Al3PSb2 in I-4m2, no. 119 (+1% (110) biaxial strain) was studied in GGA-PBEsol (remark: without LO-TO splitting), where its ω_max(Γ) equals 377 cm⁻¹.
Fe2Ni3Pd in P4/mmm, no. 123 was studied in HSE06 (remark: doubtful: it relaxed to a cell whose proportions differ from the given one's by over 8%), where its density of states N(E) averaged over approximately EF ± 0.2 eV equals 0.362 states/eV per atom, its spin polarisation in the vicinity of the Fermi level equals -43.62 % and its highest spin magnetic moment among all atomic sites equals 3.450 μ_B.
LiHfIrGe in F-43m, no. 216 was studied in r²SCAN, where its me* equals 0.43 mₑ.
TaGaF6 in Fm-3m, no. 225 was studied in r²SCAN, where its directionally averaged hole effective mass (harmonic mean) equals 1.023 mₑ.